DFT results

| Crystal | Case | Method | Remark | Result |
|---|---|---|---|---|
| amorphous In-Ga-Zn oxide (In:Ga:Zn = 2:1:2) | Ga atom (neighbours O at 1.81, 1.82 and 1.93 Å; H at 1.60 Å; nearest metal Ga at 3.05 Å; 1.6 Å from the defect) at an O vacancy holding one H (charge +1; as H on metal; the missing O was bonded to 1 In, 1 Ga and 1 Zn; nearest metals Ga at 1.7 Å, In at 2.3 Å, Zn at 2.4 Å, In at 3.3 Å and Zn at 3.3 Å) | r2SCAN | such values missed their lab check; a learned potential made the glass | quadrupole coupling C_Q of ⁷¹Ga 23.8 MHz; field-gradient asymmetry η 0.49 |
| amorphous In-Ga-Zn oxide (In:Ga:Zn = 2:3:1) | Ga atom (bonded to 4 O; 3.49 Å from the defect) at an O vacancy holding one H (charge -1; as H on metal; the missing O was bonded to 2 In and 2 Ga; nearest metals Ga at 1.8 Å, In at 2.4 Å, Ga at 2.5 Å, In at 3.1 Å and In at 3.3 Å) | LAK on r2SCAN geometries | such values missed their lab check; a learned potential made the glass; it may ionize in a larger cell; metals trap two of the electrons, and in HSE06 such forms are almost never as stable as charge +1 | quadrupole coupling C_Q of ⁷¹Ga 13.1 MHz |
| amorphous gallium-zinc oxide (5:1 Ga:Zn) | Ga atom (bonded to 4 O; 3.91 Å from the defect) at an O vacancy (charge +2; the missing O was bonded to 3 Ga; nearest metals Ga at 1.9 Å, Ga at 2.8 Å, Ga at 2.9 Å, Ga at 3.1 Å and Ga at 3.6 Å) | r2SCAN | such values missed their lab check; a learned potential made the glass; includes a lasting rearrangement of the glass | quadrupole coupling C_Q of ⁷¹Ga 18.6 MHz; field-gradient asymmetry η 0.43 |
| In-Ga-Zn oxide (amorphous, 1:4:1 metal atomic ratio) | Ga atom (bonded to 4 O; 3.89 Å from the defect) at interstitial H (charge -1; as a hydroxyl; nearest metals Zn at 2.4 Å, Ga at 2.4 Å, Ga at 2.4 Å, Ga at 2.5 Å and Ga at 2.7 Å) | LAK on r2SCAN geometries | such values missed their lab check; a learned potential made the glass; metals trap two of the electrons, and in HSE06 such forms are almost never as stable as charge +1; includes a lasting rearrangement of the glass | quadrupole coupling C_Q of ⁷¹Ga -20.9 MHz |
| amorphous In-Ga-Zn oxide (In:Ga:Zn = 1:3:2) | Ga atom (bonded to 4 O; 2.89 Å from the defect) at an O vacancy (charge 0; the missing O was bonded to 2 In and 1 Ga; nearest metals In at 1.3 Å, In at 1.8 Å, Ga at 2.9 Å, Zn at 3.3 Å and Zn at 3.5 Å) | r2SCAN | such values missed their lab check; a learned potential made the glass | quadrupole coupling C_Q of ⁷¹Ga 26.0 MHz; field-gradient asymmetry η 0.45 |
| amorphous indium-gallium oxide (1:2 In:Ga) | Ga atom (bonded to 4 O at 1.80 to 1.91 Å) (the 3rd highest in coupling of 3 such), non-defective cell, melt-quench realization 7 | HSE06 on r2SCAN geometries | such values missed their lab check; a learned potential made the glass; the sign means little, as η is near 1 | quadrupole coupling C_Q of ⁷¹Ga -19.9 MHz |
| amorphous In-Ga oxide (In:Ga = 1:5) | Ga atom (bonded to 5 O at 1.88 to 2.05 Å), defect-free, quenched sample 8 | HSE06 on r2SCAN geometries | such values missed their lab check; a learned potential made the glass; the sign means little, as η is near 1 | quadrupole coupling C_Q of ⁷¹Ga 7.8 MHz |
| am-Ga2O3 | Ga atom (neighbours O at 1.91, 1.91, 1.96 and 2.01 Å; H at 1.57 Å; nearest metal Ga at 2.77 Å; 1.57 Å from the defect) at an O vacancy with one H 2.1 Å away (charge -1; as H on metal; the missing O was bonded to 3 Ga; the metals nearest to the vacant site are Ga at 1.4 Å, Ga at 1.6 Å, Ga at 2.2 Å, Ga at 3.2 Å and Ga at 3.6 Å) | r2SCAN | such values missed their lab check; a learned potential made the glass; metals trap two of the electrons | quadrupole coupling C_Q of ⁷¹Ga -21.3 MHz; field-gradient asymmetry η 0.63 |